Calculated properties

r2SCAN+rVV10 predicts that the reaction O-BH2* + H2O → O-BH(OH)* + H2 (co-reactant's ligand exchange; following O-H* + BH3 → O-BH2* + H2; the grafted B is bonded to one O of the surface) on (101) face of α-cristobalite (SiO2) bearing 4.9 single silanols (≡Si–OH) per square nanometre (1.63 nm² cell) (remark: not checked against measurements) has an E(pre-reaction complex) − E(surface) − E(gas-phase reactant) of -0.94 eV, a reaction energy after byproduct desorption, relative to the separated reactants of -1.40 eV, an energy of the separated products relative to the separated reactants for the best site identified of -1.58 eV, an energy change on going from infinitely separated reactants to surface-bound products, before any desorb of -1.45 eV and a desorption energy of the gaseous byproduct of 0.06 eV.
PBEsol ΔSCF on r2SCAN+rVV10 geometries predicts that a surface Hf atom (bonded to 4 O, and to C of the adsorbate; 0.9 Å below the adsorbate-free surface's top heavy atom) beside intact adsorbed SiMe3(NHSiMe3) on clean (001) face of HfO2 in the monoclinic phase (coverage 0.95 per nm²) (remark: its lab check passed, but had no case like this; the surface is metastable, as it has a lower form; at best metastable, as a reacted form is lower; a bond of the surface opens; less sure for a transition metal in a compound) has a ΔEB(Hf 4f7/2) relative to the substrate line of 0.24 eV.
r2SCAN on HSE06 geometries gives the fluorine-magnesium pair (FO–MgAl) in sapphire (aluminium oxide) (charge -1, spin 1/2, about C1 symmetry, nucleus: Mg with 1 F at 1.94 Å and 5 O at 1.95 to 2.16 Å, part of the defect, 3.49 Å from the atom with the most spin) (remark: this charge is never the stable one; the isotropic part lacks core polarization) a ²⁵Mg Fermi contact term a_iso of -10.1 MHz and an anisotropic ²⁵Mg hyperfine coupling constant b (A∥ = a + 2b) of -0.81 MHz.
HSE06 on r2SCAN geometries predicts that an In atom (bonded to 5 O; to 6 O without the defect; 2.37 Å from the defect) at an O vacancy (charge +2; the missing O was bonded to 4 In; nearest metals In at 2.4 Å, In at 2.4 Å, In at 2.4 Å, In at 2.5 Å and In at 3.1 Å) in amorphous form of In2O3 (remark: such values missed their lab check, which had only other elements; a learned potential made the glass) has a ¹¹⁵In quadrupolar coupling constant C_Q of -416 MHz.